First-principles data

PBEsol gives monoclinic Al2Ga2In2SbAs5 (C2) (remark: doubtful: the gap is so narrow that the bands may be inverted) a mean electron effective mass of 0.03 electron masses.
PBE+D3(BJ) predicts that rhombohedral ordered Mg0.2Cd0.2Zn0.6S (R3m) has a mean electron effective mass of 0.18 electron masses.
rVV10 predicts that monoclinic Bi2Hg3S2Cl8 (C2/m) has a mean electron effective mass of 1.50 electron masses.
r2SCAN gives Na2S3 (Cmc21) a mean electron effective mass of 0.52 electron masses.
r2SCAN+rVV10 gives orthorhombic TiHfPbSrO6 (Pmmm) a mean electron effective mass of 0.80 electron masses.
PBE gives tetragonal WCa2SeO8 (I-4) a mean electron effective mass of 1.13 electron masses.
PBEsol predicts that tetragonal InAgCs2Br2Cl4 (I4/mmm) has a mean electron effective mass of 0.23 electron masses.
PBEsol gives tetragonal ordered Mg0.8Zn0.2O (I4/m) a mean electron effective mass of 0.32 electron masses.
LAK gives rhombohedral Zr4YLa3O14 (R-3m) a mean electron effective mass of 0.94 electron masses.
LDA predicts that a 2D sheet of rhombohedral Bi2Te3 (R-3m) (1 layer) has a mean electron effective mass of 0.09 electron masses.
LDA predicts that a 2D sheet of monoclinic PtSnS2Se2 (P2/m) (2 layers) has a mean electron effective mass of 1.28 electron masses.
PBEsol predicts that Ba2MoWO8 (I-4) has a mean electron effective mass of 1.88 electron masses.
PBEsol gives monoclinic ordered Sn0.25Si0.5Ge0.25O2 (C2) a mean electron effective mass of 0.60 electron masses.
PBEsol predicts that orthorhombic TiGe2O6 (C222) has a mean electron effective mass of 1.92 electron masses.
PBE gives triclinic ordered Ga0.8Al0.2As0.2P0.2Sb0.6 (P1) (remark: doubtful: the gap is so narrow that the bands may be inverted) a mean electron effective mass of 0.02 electron masses.
PBEsol predicts that cubic ordered CsBr0.75Cl0.25 (Im-3m) has a mean electron effective mass of 0.30 electron masses.
LDA gives a 2D sheet of orthorhombic BiAgOCl2 (Cmcm) (1 layer) a mean electron effective mass of 0.38 electron masses.
GLLB-SC predicts that tetragonal Ti2CO2 (I-4m2) has a mean electron effective mass of 0.74 electron masses.
r2SCAN gives cubic ordered Y2Mg0.5Zn0.5Se4 (F-43m) a mean electron effective mass of 0.27 electron masses.
rev-vdW-DF2 gives monoclinic ordered W0.5Mo0.5S1.5Se0.5 (Cm) (remark: doubtful) a mean electron effective mass of 0.64 electron masses.
PBEsol predicts that monoclinic ZnAg2SiSO3 (Pc) has a mean electron effective mass of 0.23 electron masses.
PBE predicts that NbVO5 (Pmn21) has a mean electron effective mass of 1.73 electron masses.
rev-vdW-DF2 gives rhombohedral CrCl3 (R-3) a mean electron effective mass of 2.68 electron masses.
GLLB-SC predicts that a 2D sheet of ordered Mo0.5W0.5Se1.5Te0.5 has a mean electron effective mass of 0.43 electron masses.